{"formula": "rhombohedral V3Ru5CuGe", "sg": "R-3m", "xc": "r²SCAN, harmonic", "root-mean-square displacement of Ge along one axis at 298 K by r2SCAN [Å]": 0.062}